DFT results

ZrMg2SiO6 (space group R3, no. 146) by HSE06 => energy of formation -3.00 eV per atom
Bi2Ti3ScP2 (space group P3m1, no. 156), P3m1 atomic arrangement with 26% mixed pairs by PET-OMAD-S (machine-learned potential) (remark: doubtful: a label or description may not fit the structure that was computed) => energy of formation -0.91 eV per atom